LAK on r2SCAN geometries run on In-Ga-O in the amorphous phase (In:Ga at. ratio 2:1), O atom (bonded to 3 In and 1 Ga; to 2 In and 1 Ga without the defect; 3.97 Å from the defect) at an O vacancy (charge +2; the missing O was bonded to 3 In and 1 Ga; nearest metals In at 2.4 Å, Ga at 2.5 Å, In at 2.5 Å, In at 2.6 Å and Ga at 3.3 Å) (remark: such values missed their lab check; a learned potential made the glass; includes a lasting rearrangement of the glass) finished: ¹⁷O quadrupole coupling C_Q (eQV_zz/h) = -1.28 MHz
r2SCAN meta-GGA run on Ga-Zn-O in the amorphous phase (Ga:Zn at. ratio 1:2), O atom (bonded to 1 Ga and 2 Zn at 1.87 to 1.96 Å), quenched structure 5, no defects (remark: such values missed their lab check; a learned potential made the glass) finished: ¹⁷O quadrupole coupling C_Q (eQV_zz/h) = 3.56 MHz, asymmetry parameter η of the electric field gradient tensor = 0.08
r2SCAN meta-GGA run on amorphous phase of In-Ga-Zn-O with 2:3:1 cation stoichiometry, O atom (bonded to 2 In, 1 Ga and 1 Zn; 3.70 Å from the defect) at interstitial H (charge +1; as a hydroxyl; nearest metals Ga at 2.5 Å, In at 2.6 Å, In at 2.6 Å, In at 2.8 Å and Zn at 3.2 Å) (remark: such values missed their lab check; a learned potential made the glass; includes a lasting rearrangement of the glass) finished: ¹⁷O quadrupole coupling C_Q (eQV_zz/h) = 2.06 MHz, asymmetry parameter η of the electric field gradient tensor = 0.45
HSE06 on r2SCAN geometries run on Ga-Zn-O in the amorphous phase (Ga:Zn at. ratio 2:1), O atom (bonded to 2 Ga and 1 Zn; 2.64 Å from the defect) at an O vacancy holding two H (charge 0; as two H on metals; the missing O was bonded to 3 Ga; nearest metals Ga at 1.8 Å, Ga at 2.1 Å, Ga at 2.2 Å, Zn at 3.4 Å and Ga at 3.5 Å) (remark: such values missed their lab check; a learned potential made the glass) finished: ¹⁷O quadrupole coupling C_Q (eQV_zz/h) = -5.41 MHz
r2SCAN meta-GGA run on Ga-Zn-O in the amorphous phase (Ga:Zn at. ratio 5:1), O atom (of a hydroxyl; neighbours Ga at 1.96 Å (which has 5 O), Ga at 1.97 Å (5 O); H at 1.005 Å; 1.01 Å from the defect) at interstitial H (charge +1; as a hydroxyl; nearest metals Ga at 2.3 Å, Ga at 2.4 Å, Ga at 2.5 Å, Ga at 2.6 Å and Ga at 3.4 Å) (remark: such values missed their lab check; a learned potential made the glass; includes a lasting rearrangement of the glass) finished: ¹⁷O quadrupole coupling C_Q (eQV_zz/h) = 7.34 MHz, asymmetry parameter η of the electric field gradient tensor = 0.14
LAK on r2SCAN geometries run on In-Zn-O in the amorphous phase (In:Zn at. ratio 1:3), O atom (bonded to 4 Zn; 4.00 Å from the defect) at interstitial H (charge +1; as a hydroxyl; nearest metals Zn at 2.3 Å, Zn at 2.4 Å, In at 2.7 Å, Zn at 2.9 Å and Zn at 3.2 Å) (remark: such values missed their lab check; a learned potential made the glass; includes a lasting rearrangement of the glass) finished: ¹⁷O quadrupole coupling C_Q (eQV_zz/h) = -1.61 MHz
r2SCAN meta-GGA run on In-Ga-O in the amorphous phase (In:Ga at. ratio 1:2), O atom (bonded to 1 In and 2 Ga; 2.79 Å from the defect) at interstitial H (charge -1; as H on metal; nearest metals Ga at 1.7 Å, In at 1.9 Å, Ga at 3.1 Å, Ga at 3.2 Å and In at 3.2 Å) (remark: such values missed their lab check; a learned potential made the glass; usually not the lowest form at this charge; includes a lasting rearrangement of the glass) finished: ¹⁷O quadrupole coupling C_Q (eQV_zz/h) = 5.66 MHz, asymmetry parameter η of the electric field gradient tensor = 0.15
LAK on r2SCAN geometries run on In-Zn-O in the amorphous phase (In:Zn at. ratio 1:5), O atom (bonded to 4 Zn; 2.75 Å from the defect) at an O vacancy (charge +2; the missing O was bonded to 2 In and 2 Zn; nearest metals Zn at 2.3 Å, Zn at 2.4 Å, In at 2.4 Å, In at 2.7 Å and Zn at 2.9 Å) (remark: such values missed their lab check; a learned potential made the glass) finished: ¹⁷O quadrupole coupling C_Q (eQV_zz/h) = 2.38 MHz
LAK on r2SCAN geometries run on In-Zn-O in the amorphous phase (In:Zn at. ratio 2:1), O atom (bonded to 3 In and 1 Zn; 3.52 Å from the defect) at an O vacancy (charge +2; the missing O was bonded to 4 In; nearest metals In at 2.3 Å, In at 2.4 Å, In at 2.5 Å, In at 2.8 Å and Zn at 3.4 Å) (remark: such values missed their lab check; a learned potential made the glass; the sign means little, as η is near 1) finished: ¹⁷O quadrupole coupling C_Q (eQV_zz/h) = -1.64 MHz
r2SCAN meta-GGA run on amorphous phase of In-Ga-Zn-O with 3:2:1 cation stoichiometry, O atom (bonded to 1 In and 2 Ga; to 2 In and 2 Ga without the defect; 2.29 Å from the defect) at an O vacancy holding two H (charge 0; as two H on metals; the missing O was bonded to 2 In and 2 Ga; nearest metals Ga at 1.6 Å, Ga at 1.9 Å, In at 2.9 Å, In at 3.4 Å and In at 3.5 Å) (remark: such values missed their lab check; a learned potential made the glass; includes a lasting rearrangement of the glass) finished: ¹⁷O quadrupole coupling C_Q (eQV_zz/h) = 5.32 MHz, asymmetry parameter η of the electric field gradient tensor = 0.36
HSE06 on r2SCAN geometries run on In-Ga-O in the amorphous phase (In:Ga at. ratio 3:1), O atom (bonded to 3 In and 1 Ga; 3.58 Å from the defect) at an O vacancy holding one H (charge -1; as H on metal; the missing O was bonded to 3 In and 1 Ga; nearest metals In at 1.9 Å, In at 2.0 Å, Ga at 2.1 Å, In at 2.7 Å and Ga at 3.7 Å) (remark: such values missed their lab check; a learned potential made the glass; it may ionize in a larger cell; metals trap two of the electrons, and in HSE06 such forms are almost never as stable as charge +1) finished: ¹⁷O quadrupole coupling C_Q (eQV_zz/h) = 1.64 MHz
HSE06 on r2SCAN geometries run on amorphous phase of In-Ga-Zn-O with 1:4:1 cation stoichiometry, O atom (bonded to 1 In and 2 Ga; 2.40 Å from the defect) at interstitial H (charge -1; as H on metal; nearest metals In at 1.7 Å, Ga at 2.6 Å, In at 2.7 Å, Ga at 2.8 Å and Zn at 2.8 Å) (remark: such values missed their lab check; a learned potential made the glass; usually not the lowest form at this charge) finished: ¹⁷O quadrupole coupling C_Q (eQV_zz/h) = 5.92 MHz